Simulation summary

GGA-PBEsol predicts that Li₂RbSb (R3̄m) has a calculated lowest direct band-gap energy E_dir of 0.537 eV.
r2SCAN+SOC predicts that Al₂Cu₄HfY (P6̄m2) has a formation energy of -0.39 eV/atom.
optB88-vdW predicts that Ru₂TaZr (P4/mmm) has a formation energy of -0.51 eV/atom.
HSEsol+SOC gives HfY₂O₅ (Cmcm) (in the La₂HfO₅ lattice) a calculated lowest direct band-gap energy E_dir of 5.235 eV.